Calculated properties

We ran r²SCAN on interstitial Be at the As core of the 30° Shockley partial in GaAs (space group F-43m) (Burgers vector 1/6⟨112⟩, line along ⟨110⟩, glide plane (111), core structure: glide set, with its core atoms paired along the line, one defect per 16.0 Å of line) and found that its distance from Be to its nearest atom (at the core, charge 0) is 2.11 Å, its Löwdin charge of Be (at the core, charge 0) is 1.36 e, its distance of its best site from the core's centre (charge 0) is 1.1 Å and its excess Voronoi volume of its best site in the clean core (charge 0) is 3.0 %.
We ran rev-vdW-DF2 on CH3CH2OH adsorbed on Mo(110) precovered with 10.7 O per nm² (1.12 nm² cell) (remark: the layer has a lower arrangement that the search missed) and found that its shortest bond from adsorbate O to surface Mo is 2.34 Å, its C-H bond length within the adsorbate is 1.10 Å, its C-C bond length within the adsorbate is 1.51 Å, its C-O bond length within the adsorbate is 1.49 Å and its O-H bond length within the adsorbate is 0.98 Å.
We ran GGA-PBEsol on the band of the Hf-Cl stretch of Cl bonded to Hf (mixed with the motion of the slab's own bonds; the lower in wavenumber of 2 such; 2 modes per cell) at the reacting site after the step HfCl4 → HfCl3* + Cl* on Si(100)-p(2×2) (clean, buckled dimers) (1.2 nm² per periodic cell) (remark: the product may have lower forms) and found that its mean length of the stretching bonds is 2.355 Å.
When an Al atom (in C4H10Al; bonded to 2 C, and to Cl of the surface) of reacted AlEt3 (split into C4H10AlCl (with Cl from the slab, with no bond to the surface) and C2H5 (on Si)) on Cl:Si0.5Ge0.5(100)-(2×1) with both atoms of every dimer singly Cl-terminated (adsorbed at an areal density of 0.82/nm²) is calculated with r2SCAN ΔSCF on r2SCAN+rVV10 geometries (remark: its lab check passed, but had no case like this; one random arrangement of the alloy; its calibration, in a metal, may not carry over; other products may be lower), the core-level Al 2p3/2 binding energy (from the vacuum level of the adsorbate-free surface, calibrated to one measured line) is 78.50 eV.
We ran LAK ΔSCF on r2SCAN geometries on a hydroxyl's O at interstitial H (charge +1) in amorphous In-Ga-Zn oxide (In:Ga:Zn = 4:2:3) (remark: a learned potential made the glass; without the cell's charged background, about 0.2 eV higher per unit of positive charge; some sites aren't minima in HSE06; some sites include a lasting rearrangement of the glass) and found that its core-level O 1s binding-energy shift (relative to its element's mean in the defect-free film, mean over 24 sites) is 1.53 eV, its core-level O 1s binding-energy shift (relative to its element's mean in the defect-free film, lowest of 24 sites) is 0.76 eV, its core-level O 1s binding-energy shift (relative to its element's mean in the defect-free film, highest of 24 sites) is 2.13 eV and its core-level O 1s binding-energy shift (relative to its element's mean in the defect-free film, mean over the 4 sites where it's bonded to 3 In) is 1.74 eV.
We ran PBEsol ΔSCF on r2SCAN+rVV10 geometries on a surface O atom (bonded to Si, and to Si of the adsorbate; 0.9 Å below the adsorbate-free surface's top heavy atom) beside reacted SiH3(NMe2) (split into C2H8NSi (on O) and H (on Si)) on dehydrated amorphous SiO2 with strained, exposed Si sites and 1.4 free OH/nm² (adsorbed at an areal density of 0.69/nm²) (remark: its lab check passed, but had no case like this; one small patch, and a learned potential made the glass; the surface is metastable, as it has a lower form; other products may be lower) and found that its core-level O 1s binding energy (from the vacuum level of the adsorbate-free surface, calibrated to one measured line) is 537.90 eV and its core-level O 1s binding-energy shift (relative to the substrate's own line) is -0.27 eV.
We ran LAK on r2SCAN geometries on a Zn atom (bonded to 4 O at 1.86 to 2.05 Å) in amorphous Ga-Zn oxide (Ga:Zn = 1:2) (defect-free, quenched sample 5) (remark: such values missed their lab check; a learned potential made the glass; the sign means little, as η is near 1) and found that its quadrupole coupling C_Q of ⁶⁷Zn is 21.5 MHz.
We ran PBEsol on HSE06 geometries on the Ti(Si)–O(C) center in 4H-SiC (space group #186) (polytype: 4H, defect charge: -1, total spin: 1/2, C site: hexagonal, Si site: quasi-cubic, approx. defect point group: Cs) and found that its net spin on all the C atoms is 0.14 electrons, its net spin on all the O atoms is 0.01 electrons, its net spin on all the Si atoms is 0.20 electrons and its net spin on all the Ti atoms is 0.65 electrons.